Calculated properties

| Crystal | Symmetry | Method | Result |
|---|---|---|---|
| monoclinic PaIn2NaTe4 | P2/m | r²SCAN+rVV10 | absolute value of the spin moment μ_S at the Pa site (SOC included) 0.70 μB |
| trigonal AgCs3Te2O8 | P-3m1 | DFT (r2SCAN) | m_e* 0.48 m_e |
| tetragonal ZnPd4La2Ge3 | P-4m2 | DFT (r2SCAN) | La 5d electron count per atom (filled states) 2.1; lanthanum 5d band centre (filled states only, Fermi level at zero) -2.44 eV; La 4f electron count per atom (filled states) 0.2; lanthanum 4f band centre (filled states only, Fermi level at zero) -1.95 eV; Pd 4d electron count per atom (filled states) 9.3; palladium 4d band centre (filled states only, Fermi level at zero) -3.53 eV |
| orthorhombic CrGaSe3 | Cmc2_1 | r²SCAN+rVV10 | band gap pressure coefficient -88.3 meV/GPa; calculated volume deformation potential of the band gap a_V 3.06 eV; calculated direct-gap volume deformation potential a_V 2.77 eV; fractional change in magnetic moment per fractional change in volume 0.23; modulus of hydrostatic compression 34.6 GPa |
| orthorhombic germanium oxide (GeO2) | Ama2 | r²SCAN + SOC | valence-band spin splitting Δ_v 0.00 meV; CB spin splitting 0.00 meV |
| orthorhombic Al2Ga4La | Immm | DFT (r2SCAN) | La 5d electron count per atom (filled states) 2.3; lanthanum 5d band centre (filled states only, Fermi level at zero) -2.59 eV; La 4f electron count per atom (filled states) 0.2; lanthanum 4f band centre (filled states only, Fermi level at zero) -2.05 eV; Ga 4s electron count per atom (filled states) 1.0; gallium 4s band centre (filled states only, Fermi level at zero) -7.12 eV |
| orthorhombic Al2Au3Mn | Cmmm | DFT (r2SCAN) | maximum sphere-projected spin moment 4.11 μB |
| YZrPt2 | P21/m | DFT (r2SCAN) | mean Y Bader volume 15.0 Å³; mean Zr Bader volume 13.7 Å³; mean Pt Bader volume 26.9 Å³ |
| CsVSe3 | C2221 | r²SCAN+rVV10 | worst-axis ρ_0λ 310 ×10⁻¹⁶ Ω m² |
| tetragonal InZnTiHf | P4mm | DFT (r2SCAN) | average net Bader charge per Hf atom 0.87 e; average net Bader charge per Ti atom 0.99 e; average net Bader charge per Zn atom -1.05 e; average net Bader charge per In atom -0.81 e |
| Er2SiO4S | Cmce | DFT (r2SCAN) | Pugh ratio (K/G) 1.87; speed of longitudinal sound waves 5.74 km s⁻¹; v_t 3.21 km s⁻¹; average speed of sound 3.57 km s⁻¹; Debye temp. 442 K; glass limit of κ_lat 1.2 W/(m K) |
| triclinic C18H24MgN2O10 | P-1 | hybrid DFT (HSE06) | calculated band gap E_g 4.17 eV |
| monoclinic BiIrAs | P2_1/c | DFT (r2SCAN) | magnitude of e²qQ/h at the As site 75.5 MHz; highest As NQR frequency 39.1 MHz |
| BaSr2I6 | C2/m | r²SCAN+rVV10 | NN Sr–I separation 3.28 angstrom; NN Ba–I separation 3.42 angstrom |
| rhombohedral CrNiTe3 | R-3 | DFT (r2SCAN) | density of states at the Fermi energy 0.33 per eV per atom |
| orthorhombic AuSrBaGe3 | Fmmm | DFT (r2SCAN) | Ba 5d partial density of states at the Fermi level per eV per Ba atom 0.28; Sr 4d partial density of states at the Fermi level per eV per Sr atom 0.14; Au 5d partial density of states at the Fermi level per eV per Au atom 0.024; Ge 4s partial density of states at the Fermi level per eV per Ge atom 0.009; Ge 4p partial density of states at the Fermi level per eV per Ge atom 0.15 |